DFT results

LAK on r²SCAN geometries gives an O atom (bonded to 1 Ga and 2 Zn; 3.70 Å from the defect) at an O vacancy holding one H (charge -1; as H on metal; the missing O was bonded to 1 In and 2 Ga; nearest metals Ga at 1.6 Å, In at 1.6 Å, Ga at 2.2 Å, In at 3.1 Å and Ga at 3.6 Å) in a-InGaZnO$_4$ obtained at a quenching rate of 3 K ps⁻¹ (remark: such values missed their lab check; a learned potential made the glass; metals trap two of the electrons, and in HSE06 such forms are almost never as stable as charge +1) a quadrupole coupling C_Q of ¹⁷O of 4.86 MHz.
r²SCAN+rVV10 predicts that the reaction Si-O + H2S → Si-SH + H-O of one molecule with one Si-O bond in amorphous phase of SiO$_2$ (one bond chosen as representative, 1.62 Å long, coordination 4 O at the attacked Si and 2 Si at the leaving O, angle at that O 142°) (remark: this method missed its lab check on reaction energies; a learned potential made the glass) has a free energy of reaction (each gas at 1 bar, 25 °C) of 2.07 eV, a free energy of reaction (each gas at 1 bar, 400 °C) of 2.68 eV and a free energy of reaction (each gas at 1 bar, 900 °C) of 3.42 eV.
r²SCAN+rVV10 predicts that wurtzite-structure Al$_{0.67}$Sc$_{0.33}$N with 8.33% of its cation sites occupied by Y (0 GPa, Al$_{28}$Sc$_{16}$Y$_4$N$_{48}$ quasirandom supercell, single configuration, one polar domain) (remark: not checked against measurements) has an elastic constant C11 of 277 GPa, an elastic constant C12 of 149 GPa, an elastic constant C13 of 132 GPa, an elastic constant C33 of 195 GPa and an elastic constant C44 of 96 GPa.
r²SCAN+rVV10 gives Ti_Mo+V_Se defect complex in free-standing 2H-MoSe$_2$ single layer (remark: not checked against measurements) a formation energy when neutral (from hcp Ti, bcc Mo and solid Se) of 2.10 eV.
r²SCAN-D4/SMD//B3LYP-D4 gives aqueous-phase, H$_2$PO$_4$⁻-mediated Si–N hydrolysis of the SiN_x cluster model Si(NH$_2$)$_2$(OH)-NHSiH$_3$ (1 M etchant, 3 more waters treated explicitly, associative channel) (remark: this method missed its lab check; in ωB97M-V/SMD it lies below a neighboring minimum, so is no barrier from that side) a Gibbs energy of the fourth transition state relative to the separated reactants (H transfer, 25 °C) of -30.6 kJ/mol.
DFT-LDA predicts that Pca21-phase HfO$_2$ with scandium on 6.25% of its cation sites, 1.56% of its O sites vacant to compensate and a further 1.56% vacant without compensation (fully relaxed, one Hf$_{30}$Sc$_2$O$_{62}$ SQS, uniform switching through the tetragonal P4_2/nmc structure) (remark: the same calculation in r2SCAN+rVV10 missed its lab check; real films switch at far lower fields) has an intrinsic coercive field from the path's steepest slope (forward) of 15.6 MV/cm and an intrinsic coercive field from the path's steepest slope (backward) of 14.5 MV/cm.
r²SCAN+rVV10 predicts that pivalic acid adsorbed on a-HfO$_2$ slab with 6.7 surface OH per nm² (lateral cell area: 1.19 nm²) (remark: one patch of a glass that a learned potential made) has a change in the cell's dipole moment on adsorption (positive if its positive end points outward) of 0.18 e Å, a zero-point correction to the adsorption energy of 0.02 eV and a harmonic entropy of adsorption (250 °C, 1 bar) of -192 J/(mol K).
DFT (PBEsol) gives wurtzite Al0.75Sc0.25N with Ga on 16.7% of the cation sites ((0001) film at +2% biaxial strain, one quasi-random Al28Sc12Ga8N48 cell) (remark: not checked against measurements) a lattice constant a of 3.297 Å and a lattice constant c of 4.937 Å.
ωB97M-V/SMD//B3LYP-D4 gives the fourth transition state in the aqueous cleavage of the Si-N bond of Si(NHSiH3)2(OH)-NHSiH3 (a cluster model of silicon nitride) by HF with H3PO4 (3 further explicit waters, etchant at 1 mol/L, its parts already together, associative path; at this point: Si-O breaks) a Si-N Wiberg bond order (bond to the leaving group) of 0.74, an intrinsic atomic orbital charge on the central Si of 1.79 e and an intrinsic atomic orbital charge on the leaving N of -1.19 e.
harmonic transition-state theory on RPBE//rev-vdW-DF2 predicts that the elementary reaction Al(CH$_3$)$_3$* → Al(CH$_3$)$_2$* + CH$_3$* on the Al-terminated (001) surface of θ-phase CuAl$_2$ with copper preadsorbed at 21.9 atoms/nm² (simulation cell of 1.46 nm² in the surface plane) (remark: the surface itself rearranges; the layer rearranges into a lower form than its reference; an adsorbed state may be short-lived; the layer has a lower arrangement that the search missed; the barrier may be too high, as the path starts above the reactants' lowest state; counts from the reactant's rearranged layer; the top may be too high, as its layer is in a higher form than the reactant's; the layer is metastable) has a log10 of the forward rate constant in s⁻¹ (200 °C) of 4.5, a log10 of the forward rate constant in s⁻¹ (300 °C) of 5.9 and a log10 of the forward rate constant in s⁻¹ (400 °C) of 7.0.
transition-state theory on r²SCAN+rVV10 predicts that the reaction AsH3(g) → AsH2* + H* (dissociative adsorption) at the two atoms of one dimer (bare Si and bare Si) on adsorbate-free Si(001)-(2×1) strained biaxially by −3.0% in the surface plane (2.22 nm² slab cell) (remark: this method missed its lab check on barriers) has a log10 of the rate constant of crossing the barrier in s⁻¹ (from the adsorbed state, 1000 °C) of 10.4.
harmonic transition-state theory on RPBE//rev-vdW-DF2 predicts that dissociation of adsorbed Rh(CF$_3$C(O)CC(CF$_3$)O) into Rh* and CF$_3$C(O)CC(CF$_3$)O* on Rh(211) (remark: an earlier saddle may be higher) has a log10 of the forward rate constant in s⁻¹ (200 °C) of 1.6, a log10 of the forward rate constant in s⁻¹ (300 °C) of 3.5, a log10 of the forward rate constant in s⁻¹ (400 °C) of 4.8 and a log10 of the backward rate constant in s⁻¹ (300 °C, per site at unit coverages) of 13.1.
rev-vdW-DF2 gives an individual fluorine atom on otherwise adsorbate-free W$_2$N(001) with a tetragonal β-Mo$_2$N-type lattice (remark: the surface is metastable, as it has a lower form) a distance to the nearest W atom (at its lowest site) of 1.92 Å, a height above the clean surface's outermost atom (at its lowest site) of 1.76 Å, a Bader charge (at its lowest site) of -0.67 e and a magnitude of its Hirshfeld spin moment (at its lowest site) of 0.00 μB.
scalar-relativistic r²SCAN predicts that an isolated system of one neutral antimony atom and one neutral xenon atom (state: lowest found, energy reference: free atoms) (remark: not checked against measurements) has an interaction energy (3.75 Å apart) of 0.058 eV and an interaction energy (4 Å apart) of 0.016 eV.
BEEF-vdW on rescaled rev-vdW-DF2 geometries predicts that atomic carbon incorporated interstitially just below the (110)-oriented Nb surface (1.6 C/nm², most stable site at depth ≤ 2.15 Å) (remark: the same calculation in rev-vdW-DF2 missed its lab check on pure metals) has an absorption energy (C taken from gaseous CH4 minus 2 H2, negative if exothermic) of 0.41 eV and an energy relative to C on the surface of -0.02 eV.
ωB97M(2)//PBE0-D3(BJ) predicts that the gas-phase reaction Li(OEt) → Li + OEt (remark: not checked against measurements) has a bond dissociation enthalpy at 298 K of 370.0 kJ/mol.
transition-state theory on optB88-vdW//r²SCAN+rVV10 gives the reaction Hf(NO3)4 → HfN4O12* (with its ring open) at a full inhibitor layer of acetic acid (bound by AcOH → C2H3O2* + ½ H2; 7.6 per nm²) on bare Ru(0001) (1.57 nm² cell, gas at 10 Pa) (remark: not checked against measurements; an inhibitor lifts off the surface, over an unknown barrier; includes a rearrangement of the surface; the adsorbed precursor is ionized, so this holds only at about one per cell; the inhibitors move aside, over an unknown barrier; with estimated vibrations) a Arrhenius activation energy of the reaction from the adsorbed state (250 °C) of 0.42 eV and a log10 of the rate constant of the reaction from the adsorbed state in s⁻¹ (250 °C) of 7.9.
ωB97M-V//ωB97X-D3(BJ) predicts that gaseous GeH(OH)3 (name: trihydroxygermane) (remark: not checked against measurements; the ion is at best metastable) has an adiabatic electron affinity of -0.29 eV and an anion vertical detachment energy of 1.57 eV.
HSE06 (partly with r²SCAN force constants) + T-matrix and Boltzmann transport gives a substitutional platinum impurity at the magnesium site in MgO (magnesium oxide) (net charge +2 per defect, number density 1 x 10^20/cm^3, scattering by free charge carriers excluded) (remark: the same calculation in r2SCAN missed its lab check on dopants that give free carriers; the defect's scattering is probably a little low) a mean phonon-defect scattering rate (2 THz) of 5.8 ns⁻¹, a mean phonon-defect scattering rate (3 THz) of 51 ns⁻¹, a mean phonon-defect scattering rate (4 THz) of 300 ns⁻¹, a mean phonon-defect scattering rate (6 THz) of 160 ns⁻¹, a mean phonon-defect scattering rate (8 THz) of 86 ns⁻¹ and a mean phonon-defect scattering rate (12 THz) of 170 ns⁻¹.
harmonic transition-state theory on rev-vdW-DF2 predicts that Mo(NH)(CO)₄* → Mo(CO)₄* + NH* on the Mo/N-terminated β-Mo₂N(001) surface (remark: this method missed its lab check on barriers; a bond is so stretched that an adsorbate may be little more than its pieces; a ligand is bound by another atom than usual) has a log10 of the backward rate constant in s⁻¹ (300 °C, per site at unit coverages) of 6.8.
HSE06+rVV10 on r²SCAN+rVV10 geometries predicts that Cd adatom on freestanding h-BN (monolayer) with a four-atom pore, made by removing one N and its three neighbours, with each of the 6 rim atoms capped by a single H (remark: not checked against measurements) has a barrier to pass through the sheet from where it lands of 2.34 eV.
r²SCAN on r²SCAN+rVV10 geometries predicts that the reaction P=O + HF → P(F)-OH of one molecule with one P=O bond in Si$_{28}$B$_6$P$_4$O$_{75}$ glass (a borophosphosilicate with Si, B and P in the atomic proportions 14:3:2) (search over bonds of this kind, lowest result) (remark: the same calculation in r2SCAN+rVV10 missed its lab check on reaction energies; the glass is a bond-switching model) has a reaction energy (from the free gas and the empty glass, negative if favourable) of -0.43 eV.
HSE06 on r²SCAN+rVV10 geometries gives rock salt GaN with Ca on 12.5% of the cation sites and Hf on 12.5% of the cation sites (stress-free, one quasi-random Ga36Ca6Hf6N48 cell) (remark: the same calculation in r2SCAN+rVV10 missed its lab check) an energy relative to the wurtzite phase of 516.1 meV per formula unit.
transition-state theory on HSE06-D3(BJ)//r²SCAN+rVV10 predicts that (cyclopentadienyl)indium adsorbed on a-Al$_2$O$_3$ slab with 7.2 surface OH per nm² (lateral cell area: 1.11 nm²) (remark: not checked against measurements; one patch of a glass that a learned potential made; the adsorbed molecule has a nearly broken bond; the slab has a lower form) has a Arrhenius activation energy of molecular desorption (250 °C) of 0.88 eV, a log10 of the rate constant of molecular desorption in s⁻¹ (150 °C) of 6.2, a log10 of the rate constant of molecular desorption in s⁻¹ (250 °C) of 8.2, a log10 of the rate constant of molecular desorption in s⁻¹ (350 °C) of 9.6 and a log10 of the rate constant of molecular desorption in s⁻¹ (450 °C) of 10.5.